Calculated properties

r2SCAN+D3(BJ) predicts that Sn4S6TeSe (space group #1) (remark: doubtful: the cell and its end members may not have kept one structure) has a mixing energy relative to Sn2S3Se and Sn2S3Te in the P-1 structure of 7.921 meV atom⁻¹.